compound & symmetry & system & functional & remark & result \\
\hline
monoclinic HfO₂ & P2₁/c & W_{Hf}–Y_{Hf}, charge 0, spin 1/2, about C1 symmetry, nucleus: Y with 7 O at 2.16 to 2.35 Å, part of the defect, 3.31 Å from the atom with the most spin & hybrid DFT (HSE06) & - & Voronoi spin population of the atom 0.001 electrons; spin-up minus spin-down s occupation in the atom's PAW sphere 0.001 electrons; spin-up minus spin-down p occupation in the atom's PAW sphere 0.001 electrons \\
the aqueous cleavage of the Si-N bond of Si(NH2)3-NH2 (a cluster model of silicon nitride) by acid hydrolysis with H3O⁺ & - & no further explicit waters, etchant at 1 mol/L, associative path & DLPNO-CCSD(T)/CBS//B3LYP-D4 plus ωB97M-V/SMD solvation & this method missed its lab check; with so few waters the barrier may be far off; ωB97M-V's Si-N barriers are far below those from measured etch rates & Gibbs free energy of activation ΔG‡ at 25 °C for the greatest climb from the reactants or any previously reached minimum 66.4 kJ/mol; log10 of the pseudo-first-order Eyring rate constant per bond in s⁻¹ at 25 °C and 1 mol/L etchant 1.2 \\
reaction Co(CH3C(O)CC(CH3)O)(acac)2* → Co(acac)2* + CH3C(O)CC(CH3)O* on Co/Si-terminated CoSi2(110) & - & acac: acetylacetonate & RPBE//rev-vdW-DF2 & this method puts whole depositions too far uphill; the surface itself rearranges & ΔrE for separately adsorbed species -0.87 eV \\
silicon-doped α-Ga₂O₃, R-3c, with Si substituting for 1.56% of the Ga atoms (6.5×10²⁰ /cm³) & - & periodic array of neutral dopants, at the undoped r2SCAN lattice, no spin-orbit coupling & LAK on r2SCAN geometries & the same calculation in HSE06 missed its lab check & computed dopant-induced band-gap change ΔEg between host-derived band edges -0.033 eV \\
indium-doped α-Ga₂O₃ (R-3c), 6.25% Ga-site substitution, 2.6×10²¹ cm⁻³ & - & periodic array of neutral dopants, at the undoped r2SCAN lattice, no spin-orbit coupling & HSE06 on r2SCAN geometries & this method missed its lab check & computed dopant-induced band-gap change ΔEg between host-derived band edges 0.021 eV \\
a shorted capacitor of polar (Pca21) Hf0.5Zr0.5O2 (001) between Ta-ended TaN(111) electrodes & - & 8 cation planes thick, ordered alloy, rock-salt TaN strained to fit the film, abrupt single-domain model, polarization counted from cubic fluorite, with 1/2 O removed and 1/2 N added for each outermost cation at its top interface, polarized away from the top interface, at the interface that the polarization points away from & r2SCAN+rVV10 & not checked against measurements; an electrode reconstructed & interfacial Zr–N contact density (Zr in the film, N in the electrode) 1.3 per nm²; minimum d(Zr–N) across the interface (film Zr, electrode N) 2.28 Å; average Zr–N contact length (Zr in the film, N in the electrode) 2.28 Å; interfacial Hf–N contact density (Hf in the film, N in the electrode) 1.3 per nm²; minimum d(Hf–N) across the interface (film Hf, electrode N) 2.53 Å; average Hf–N contact length (Hf in the film, N in the electrode) 2.53 Å \\
the reaction CH3CH2I* → C2H5* + I* on Rh(111) precovered with 1.9 (MeCp) per nm² & - & 1.57 nm² cell & harmonic transition-state theory on optB88-vdW//rev-vdW-DF2 & the same calculation in rev-vdW-DF2 missed its lab check on clean surfaces' barriers; any barrier to entering the layer is left out & log10(reaction probability per collision from the gas) at 300 °C, site blocking by the layer ignored 0.0 \\
an O vacancy with added H near the interface of amorphous Al2O3 on amorphous SiO2 & - & 0.5 Å into the amorphous SiO2 from interface 1 & hybrid DFT (HSE06) & one site in one model & net magnetic moment (spin only) in charge state -1 0.00 μ_B; nearest-neighbor distance of the H atom, to Si, charge state -1 1.448 Å; IAO-based partial atomic charge on H at total charge -1 -0.12 e \\
SiCl₄(ads) on Si-terminated t-MoSi₂(112) with preadsorbed Si (16.9 nm⁻²) & - & 1.24 nm² cell & RPBE//rev-vdW-DF2 & the same calculation in rev-vdW-DF2 missed its lab check on clean surfaces; the surface itself rearranges; the layer rearranges into a lower form than its reference; the layer has a lower arrangement that the search missed & E_ads (negative if bound) 0.29 eV; change in adsorption energy relative to the clean surface (positive = weaker binding) 0.07 eV \\
monoclinic ZrO2 & P21/c & interstitial N, net spin 1 μB at charge 0 and 0 μB at charge -1, in a metastable form at charge 0 & DFT (r2SCAN) & one charge is never the lowest (negative U); such values missed their lab check & PL band width W(0 K) for electron capture by the 0 state 0.52 eV \\
zincblende SiGe & F4̄3m & Cd_{Si} center, an ordered alloy, charge 0, spin 1, about C3v symmetry, nucleus: Si with 4 Ge at 2.37 to 2.41 Å, 4.79 Å from the atom with the most spin, mean of 3 alike & r2SCAN on HSE06 geometries & the ground state is unsure; probably depends on the cell's size; the isotropic part lacks core polarization & ²⁹Si isotropic hyperfine coupling constant -2.97 MHz; anisotropic ²⁹Si hyperfine constant b (A∥ = a + 2b) -1.02 MHz \\
ferroelectric Pca2_1 Hf₀.₅Zr₀.₅O₂(001) film sandwiched between Mo(110) electrodes under short-circuit conditions & - & 8 cation planes thick, ordered alloy, bcc Mo strained to fit the film, abrupt single-domain model, polarization counted from cubic fluorite, with W in place of all the outermost cations and 1 O added for each outermost cation at its top interface, polarized toward the top interface & LDA on r2SCAN+rVV10 geometries & not checked against measurements & top-interface CBO shift from the stoichiometric-interface value 0.06 eV \\